Computed values

crystal & case & method & nearest-neighbor C-Ga distance (charge state +1) [angstrom] & nearest-neighbor C-Ga distance (charge state 0) [angstrom] & nearest-neighbor C-Ga distance (charge state -1) [angstrom] \\
\hline
zinc-blende gallium antimonide & C in an interstitial position (C$_{\mathrm{i}}$) & r²SCAN+rVV10 & 1.92 & 1.96 & 1.98 \\